At the rev-vdW-DF2 level, the band of the rock of NH2 bonded to Hf (mixed with the Hf-N stretch of NH2 bonded to Hf; 2 modes per cell) at the reacting site after the step O-HfBr3* + NH3 → O-HfBr2(NH2)* + HBr (earlier: HfBr4 binds at O-H and loses Br as HBr) on (101)-oriented alpha-cristobalite SiO2 with 4.9 Q3 Si-OH surface sites per nm² (in-plane cell area of 1.6 nm²) (remark: not checked against measurements; the product may have lower forms; less sure, as it couples to atoms that were held) shows an IR intensity per cell with the field normal to the surface of 1.5 km/mol.
At the PBEsol at r2SCAN's lattice level, the (Ti_Hf + C_O) complex in HfO2 (hafnium oxide) (Pca21, no. 29) (charge +2, at a 3-fold site of O, C1 symmetry, local vibrational mode: the only one) (remark: its lab check passed, but had no case like this) shows an ω_harm of 953 cm⁻¹.
According to r2SCAN, a Zn atom (bonded to 4 O at 1.93 to 2.11 Å) in amorphous InGaZnO_x (In/Ga/Zn molar ratio 1/3/6) (pristine structure from quench run 8) (remark: such values missed their lab check; a learned potential made the glass) has a ⁶⁷Zn NQCC (C_Q) of -23.8 MHz and an EFG asymmetry parameter η of 0.69.
At the r2SCAN+rVV10 level, a t-Hf0.5Zr0.5O2 (001) slab in vacuum (P42/nmc, 6 cation layers) (hkl for a 3.6 × 3.6 × 5.2 Å cell, Hf/Zr planes alternating, 2 × (O → 2 F) per face per 26 Å²) (remark: the same calculation in HSE06 missed its lab check; it may have no barrier to the lower form; only metastable; the k-mesh can miss a band edge) shows an ionisation potential from the bulk valence band maximum averaged over the two faces of 8.72 eV.
At the optB88-vdW//rev-vdW-DF2 level, CO-precovered Rh(111) (9.9 CO per nm²) with adsorbed RhCl3 (in-plane cell area 1.01 nm²) (remark: the same calculation in rev-vdW-DF2 missed its lab check on clean surfaces; an adsorbed state may be short-lived; it may split as it lands) shows an adsorption energy penalty vs. the clean surface (positive = weaker binding) of 3.18 eV.
At the LAK on r2SCAN geometries level, the metal with the most spin at an O vacancy holding one H (charge 0; with one electron trapped on metals) in amorphous Ga-Zn-O with Ga:Zn = 1:1 (remark: not checked against measurements; a learned potential made the glass; the isotropic part lacks core polarization; such forms are almost never the stable ones; most sites may ionize in a larger cell; some sites aren't minima in HSE06) shows a site-averaged isotropic hyperfine coupling constant of ⁶⁷Zn over 9 sites where that is Zn of 496 MHz, a lowest isotropic ⁶⁷Zn hyperfine coupling constant among 9 sites where that is Zn of 337 MHz, an isotropic hyperfine coupling constant of ⁶⁷Zn, highest value over 9 sites where the atom is Zn of 736 MHz and a 1σ spread of ⁶⁷Zn A_iso over 9 sites where that metal is Zn of 154 MHz.
At the PBEsol ΔSCF on HSE06 geometries level, an O atom (bonded to 3 Zr at 2.05 to 2.11 Å; 3.4 Å from the defect's centre; 4.9 Å into the amorphous ZrO2 from the interface) at interstitial H (charge +1; 4.1 Å into the amorphous ZrO2 from the interface) in a stack of amorphous ZrO2 on amorphous Al2O3 (remark: atoms' shifts narrowly missed their lab check; one small model of the interface) shows an O 1s core-level shift with respect to the mean binding energy in the interior of a-ZrO2 without the defect of 0.23 eV, an initial-state (IS) core-level shift ΔE_IS of O 1s, with the mean binding energy inside the defect-free amorphous ZrO2 taken as zero of 0.16 eV and a final-state contribution to the O 1s core-level shift relative to the mean line inside defect-free amorphous ZrO2 of 0.07 eV.
According to HSE06-D3//r2SCAN+rVV10, MoCl5 over fluorinated β-Ga2O3(010) bearing F at 2.9 nm⁻² in terminal and 8.7 nm⁻² in bridging sites (coverage 0.73 per nm², reacted: split into MoFCl4 (with F from the surface, on F and Ga) and Cl (on Ga), 1 Mo-Cl bond opened) (remark: not checked against measurements; the surface is metastable, as it has a lower form; other products may be lower) has an adsorption energy of the reacted state relative to the gas-phase molecule (negative if exothermic) of -2.07 eV.
According to LAK on r2SCAN geometries, wurtzite CdS (P63mc) with an Br-for-S substitution level of 2.78%, 5.5×10²⁰ per cm³ (without spin-orbit coupling, r2SCAN+rVV10 cell size and shape kept as before doping, periodically spaced neutral dopants) (remark: not checked against measurements) has a shift of the valence band maximum on doping, referenced to the host atomic cores of -0.027 eV, a retained spectral weight at the valence band maximum (VBM) of 95 %, a Br character at the top of the valence band of 0.3 %, a host-core-aligned shift of the conduction band minimum (CBM) with doping of -0.041 eV, a fraction of spectral weight preserved at the conduction band edge of 99 % and a CBM weight on Br of 0.8 %.
According to transition-state theory on HSE06-D3(BJ)//r2SCAN+rVV10, the etch step (*Ge)2(*GeBr)GeBr + H2O(g) → (*Ge)2(*GeBr)Ge(OH) + HBr(g) (H2O replacing Br) on (100) germanium with a 2×1 dimer reconstruction and every dimer atom singly Br-terminated (simulation cell of 1.28 nm²) (remark: r2SCAN+rVV10 missed its lab check on barriers) has a log base 10 of the number of barrier crossings per second per open site from the gas at 25 °C and 1 Torr of -10.2, a log base 10 of the number of barrier crossings per second per open site from the gas at 250 °C and 1 Torr of -5.0, a log base 10 of the number of barrier crossings per second per open site from the gas at 600 °C and 1 Torr of -2.1, a log10(k/s⁻¹) for barrier crossing from the adsorbed state at 25 °C of -6.5, a log10(k/s⁻¹) for barrier crossing from the adsorbed state at 250 °C of 1.5 and a log10(k/s⁻¹) for barrier crossing from the adsorbed state at 600 °C of 5.7.
At the transition-state theory on r2SCAN+rVV10 level, the reaction NH3 → NH2* + H* (dissociative adsorption) on bare Ti(0001) surface (A = 1.19 nm² per surface cell) (remark: this method missed its lab check on barriers; r2SCAN+rVV10's magnetism here may be an artefact) shows a log10(k/s⁻¹) from the adsorbed state at 100 °C of 8.0, a log10(k/s⁻¹) from the adsorbed state at 200 °C of 8.8, a log10(k/s⁻¹) from the adsorbed state at 300 °C of 9.4 and a log10(k/s⁻¹) from the adsorbed state at 400 °C of 9.8.
According to PBEsol on HSE06 geometries, the (Sc_Si + Al_Si) complex in 4H-silicon carbide (4H polytype, charge -1, spin 1/2, on the hexagonal site of Si and the quasi-cubic site of Si, about Cs symmetry, nucleus: Si with 4 C at 1.85 to 1.91 Å, 3.36 Å from the atom with the most spin, mean of 2 alike) has a Voronoi atomic spin population ρ of 0.000 electrons.
According to HSE06 on r2SCAN geometries, a Zn atom (bonded to 4 O at 1.92 to 2.03 Å) in amorphous Ga-Zn-O with Ga:Zn = 1:2 (pristine structure from quench run 3) (remark: such values missed their lab check; a learned potential made the glass) has a ⁶⁷Zn NQCC (C_Q) of 20.7 MHz.
At the r2SCAN+rVV10//rev-vdW-DF2 level, the reaction Al(CH3)3* → Al(CH3)2* + CH3* on Al-terminated γ-TiAl(110) precovered with 17.5 F per nm² (in-plane cell area 1.37 nm²) (remark: the same calculation in rev-vdW-DF2 missed its lab check on clean surfaces' barriers; the surface itself rearranges; an adsorbed state may be short-lived; the layer has a lower arrangement that the search missed; the barrier may be too high, as the path starts above the reactants' lowest state; the search may have missed a lower arrangement of the layer; may include a further rebuilding of the surface; the slab's lower magnetic state isn't used) shows an energy barrier for the surface reaction from the adsorbed initial state of 0.60 eV.
According to PBEsol, the band of the symmetric N-H stretch of weakly hydrogen-bonded NH2 bonded to Si (5 modes per cell) at the reacting site before the step Ru(dmbd)(CO)3 → Ru(dmbd)(CO)2* + CO (dmbd = 2,3-dimethylbutadiene) on (0001) face of beta-Si3N4 carrying 6.0 NH2 sites and 6.0 NH sites per nm² (in-plane cell area of 1.5 nm²) (remark: not checked against measurements; rough, from few k-points) has an IR intensity per cell summed over both in-plane directions of 1200 km/mol.
At the r2SCAN+rVV10//rev-vdW-DF2 level, solid Cr(CH2tBu)4 (CH2tBu has SMILES CC(C)(C)[CH2-]) (molecular crystal, space group Pbca, 8 formula units per primitive cell, an ordered model of a disordered crystal) (remark: the same calculation in rev-vdW-DF2 missed its lab check on differences between like compounds) shows an E_sub (no ZPE or thermal corrections) of 111.4 kJ/mol and a sublimation enthalpy at 298 K, estimated as the static lattice energy magnitude minus 2RT of 106.4 kJ/mol.
At the LAK on r2SCAN geometries level, an O atom (bonded to 2 In, 1 Ga and 1 Zn; 3.73 Å from the defect) at interstitial H (charge +1; as a hydroxyl; nearest metals Ga at 2.3 Å, In at 2.6 Å, In at 2.7 Å, In at 2.9 Å and In at 2.9 Å) in amorphous In-Ga-Zn oxide (In:Ga:Zn = 2:3:1) (remark: such values missed their lab check; a learned potential made the glass) shows a ¹⁷O quadrupolar coupling constant C_Q of -1.02 MHz.
According to DD-r2SCAN, an Ir_Ti center in rutile (titanium dioxide) (N↑ − N↓ equivalent to 2 μB at q = +1 and 1 μB at q = 0) (remark: depends on the cell's size; such values missed their lab check) has a classical (Franck-Condon) emission energy for radiative electron capture at charge +1 of 1.19 eV and an E_abs for electron photoemission to the conduction band from q = 0 (vertical) of 2.57 eV.
According to r2SCAN+rVV10//rev-vdW-DF2, the reaction Ru(acac)3* → Ru(acac)2* + acac* on Al-terminated RuAl(100) precovered with 22.3 Ru per nm² (1.61 nm² cell, acac: acetylacetonate) (remark: the same calculation in rev-vdW-DF2 missed its lab check on clean surfaces' barriers; the barrier may be too high, as the path starts above the reactants' lowest state; may include the slab's own magnetism; the search may have missed a lower arrangement of the layer; only an estimate, as no saddle converged) has an energy barrier for the surface reaction from the adsorbed initial state of 0.59 eV and an E_TS − E(gas-phase reactant) of -6.99 eV.
According to rev-vdW-DF2, the band of the bend of CH bonded to two C and Pt (the 3rd highest in wavenumber of 4 such; one mode per cell) at the reacting site after the step Pt(MeCp)Me3 → C9H15Pt* + H* (Pt(MeCp)Me3 dissociates at a C-H bond of the ring's methyl) on bare Ir(111) surface (in-plane cell area of 1.0 nm²) (remark: not checked against measurements; the product may have lower forms) has an IR intensity per cell with the field normal to the surface of 0.0 km/mol.
According to PBEsol ΔSCF on r2SCAN+rVV10 geometries, a Si atom (in C3H9Si; bonded to 3 C, and to N of the surface) of reacted SiMe3(OMe) (split into C3H9Si (on N) and CH3O (on Ta)) on bare cubic TaN(100), distorted (coverage 0.65 per nm²) (remark: not checked against measurements; the thin slab distorts; the surface is metastable, as it has a lower form; the slab is probably too thin, so it may be 0.4 eV off; other products may be lower) has a core-level Si 2p3/2 binding-energy shift (relative to Si bonded to O and 3 C in gaseous SiMe3(OMe), after adding the adsorbate-free surface's work function) of -1.58 eV.
According to r2SCAN+rVV10, one cobalt adatom on a 1×1 commensurate rhodium overlayer two atomic layers thick on Cu(111) (remark: not checked against measurements; probably depends on the cell's size; the slab's magnetism may be an artefact; the added element's arrangement is assumed) has a lowest hopping diffusion barrier of 0.181 eV, an activation energy for surface diffusion by hopping, second-lowest-barrier direction of 0.557 eV and an energy barrier for the exchange mechanism with a surface atom of 0.695 eV.
At the HSE06 on r2SCAN geometries level, an O atom (bonded to 1 In and 3 Zn at 1.96 to 2.14 Å) in amorphous In-Zn oxide (In:Zn = 1:3) (defect-free, quenched sample 7) (remark: such values missed their lab check; a learned potential made the glass) shows a ¹⁷O quadrupolar coupling constant C_Q of 1.89 MHz.
According to HSE06, the (Mg_Zr + C_O) complex in monoclinic zirconia (charge +1, spin 1/2, on the O site with 3 Zr at a mean 2.09 Å, about C1 symmetry, nucleus: Zr with 7 O at 2.05 to 2.30 Å, 3.0 Å from the atom with the most spin) (remark: this charge is never the stable one; the isotropic part is numerically unsure by about 3 MHz; the isotropic part lacks core polarization) has a ⁹¹Zr principal hyperfine coupling constant of smallest magnitude of -22.3 MHz, an A(⁹¹Zr) principal value (middle in magnitude) of -23.0 MHz and a largest-magnitude principal value of the ⁹¹Zr hyperfine tensor of -32.5 MHz.
At the DD-RSH-CAM level, a Ti_Al center in YAG (YAG) (site 16a, first coordination shell 6 × O, average site–O distance 1.92 Å) shows a d_min(Ti–O), q = -2 of 2.11 Å and a Ti off-site displacement, q = -2 of 0.03 Å.
At the HSE06 level, V_O with SH added, near the amorphous SiO2/amorphous InGaZnO4 interface (1.3 Å into the a-InGaZnO4 from interface 1) (remark: one site in one model; the passivant doesn't stay bonded at the defect; includes a wider rearrangement of the stack; not checked against measurements) shows a dissociation energy into the defect plus a free SH radical (positive if bound), charge +1 conserved of 3.75 eV.
At the ωB97X-D3(BJ) level, the product complex of the vapor-phase ligand redistribution In(C2H5)Cl2 + Zn(C2H5)2 → In(C2H5)2Cl + Zn(C2H5)Cl (singlet state) shows an entropy with respect to the infinitely separated reactants (298 K, 1 bar) of -184.0 J/(mol K), an additional inter-reactant Cl–Zn bond distance of 2.33 Å, a bond order (Mayer) of the additional Cl···Zn bonding interaction between the reactants of 0.57 and a net Hirshfeld charge on the first reactant moiety of -0.08 e.
At the HSE06 level, the (Si_Al + Ge_Al) complex in wurtzite aluminum nitride (P63mc, no. 186) (charge +1, spin 1/2, about Cs symmetry, nucleus: Al with 4 N at 1.88 to 1.90 Å, 3.13 Å from the atom with the most spin, mean of 2 alike) (remark: this charge is never the stable one; the isotropic part lacks core polarization) shows a smallest-magnitude principal value of the ²⁷Al hyperfine tensor of -9.11 MHz, a principal ²⁷Al hyperfine coupling of second-largest magnitude of -9.95 MHz and a largest-magnitude principal component of A(²⁷Al) of -10.5 MHz.
According to transition-state theory on PBEsol, a single V adatom on Ru(10-10) (remark: the same calculation in r2SCAN+rVV10 missed its lab check on barriers) has a per-path rate constant for hopping in the lowest-barrier direction at 25 °C of 6.7e+07 s⁻¹, a per-path rate constant for hopping in the lowest-barrier direction at 100 °C of 6.1e+08 s⁻¹, a per-path rate constant for hopping in the lowest-barrier direction at 250 °C of 7.5e+09 s⁻¹ and a per-path rate constant for hopping in the lowest-barrier direction at 400 °C of 3e+10 s⁻¹.
At the ωB97X-D3(BJ) level, gaseous Pt(CO)3(SMe2)⁻ (doublet, in loosely held pieces, anion of: tricarbonyl(dimethyl sulfide)platinum) shows a zero-point vibrational energy (ZPVE) of 2.714 eV.
According to rev-vdW-DF2, Mo((CH3)3CN)2(N(CH3)2) adsorbed on Si-terminated Mo5Si3(110) has a net Bader charge of the adsorbate of -0.77 e, a Δφ on adsorption at 1.68 nm² per adsorbate of -1.13 eV and a harmonic ν_max of the adsorbate of 3095 cm⁻¹.
At the r2SCAN+rVV10 level, the band of the antisymmetric Hf-O stretch of O bonded to two Al and Hf (mixed with the bend of OH bonded to two Al; skeletal bend at Al bonded to six O; the lower in wavenumber of 2 such; one mode per cell) at the reacting site after the step O-H* + (O)2HfCl2* → (O)3HfCl* + HCl (earlier: HfCl4 binds at O-H and loses Cl as HCl, then the grafted group loses Cl as HCl to another O-H) on hydroxylated α-Al2O3(0001) surface with 15.3 bridging OH groups per nm² (in-plane cell area of 1.4 nm²) (remark: the product may have lower forms; less sure, as it couples to atoms that were held) shows a share of the assigned vibration in the band of 31 %.